{"compound": "monoclinic TaNb₃N₄", "space_group": "C2, No. 5", "system": "+1.5% shear, axes [100] and [001]", "method": "DFT-PBE", "remark": "doubtful: the k-points may have missed a band edge, or a crossing of bands", "conduction-band effective mass [m_e]": 0.51}
{"compound": "orthorhombic WMo₃S₈", "space_group": "Imm2, No. 44", "system": "+0.5% biaxial strain parallel to (010)", "method": "vdW-DF-C09", "remark": "doubtful", "conduction-band effective mass [m_e]": 0.60}
{"compound": "tetragonal HfGeSi₂O₈", "space_group": "I-4m2, No. 119", "method": "DFT-PBEsol", "conduction-band effective mass [m_e]": 0.38}
{"compound": "rhombohedral InScO₃", "space_group": "R3c, No. 161", "method": "DFT-PBEsol", "conduction-band effective mass [m_e]": 0.39}
{"compound": "SnGeO4", "space_group": "P-421m", "method": "DFT-r2SCAN", "conduction-band effective mass [m_e]": 0.22}
{"compound": "hexagonal MoWS₂Se₂", "space_group": "P-6m2, No. 187", "system": "+0.75% biaxial strain parallel to (0001)", "method": "DFT (LDA)", "remark": "doubtful", "conduction-band effective mass [m_e]": 0.37}
{"compound": "thortveitite-type zinc pyrovanadate", "system": "+1% biaxial strain parallel to (010)", "method": "DFT-PBEsol", "conduction-band effective mass [m_e]": 1.33}
{"compound": "triclinic Ge₂SiCN₄O₂", "space_group": "P1, No. 1", "method": "DFT (LDA)", "conduction-band effective mass [m_e]": 0.60}
{"compound": "Ga2AlN3", "space_group": "P3m1", "system": "+2% biaxial strain in the (0001) plane", "method": "DFT-PBEsol", "conduction-band effective mass [m_e]": 0.19}
{"compound": "monoclinic ZrGeSi₂O₈", "space_group": "C2/m, No. 12", "system": "+2.4% biaxial strain parallel to (001)", "method": "DFT-r2SCAN", "conduction-band effective mass [m_e]": 1.19}
{"compound": "K2CaH2Br2", "space_group": "P4/mmm", "method": "PBE+D3", "conduction-band effective mass [m_e]": 0.81}
{"compound": "Pb2SnTiO6", "space_group": "Fm-3m", "method": "DFT-PBE", "conduction-band effective mass [m_e]": 0.31}